Formula & Space group & Case & Functional & Near-Fermi-level density of states (DOS, window half-width ≈ 0.4 eV) [states/eV per atom] \\
\hline
delta′-Ti2N & I41/amd & Ag substituting for Ti, 1 in 20 & r2SCAN+rVV10+SOC & 0.510 \\